First-principles data

Compound & Symmetry & Case & Functional & Result \\
\hline
PdNiO3 & #12 & - & r2SCAN+U & volume per atom 11.2 Å^3/atom \\
ScTi2B6 & P6/mmm & (10-12) surface & r²SCAN & surface formation energy 3.41 J m⁻² \\